First-principles data

- WNbTa2O6 (R3): DFT (r2SCAN) formation energy -2.1 eV/atom
- La2Cu2Zn (Immm): DFT (PBEsol) formation energy -0.2 eV/atom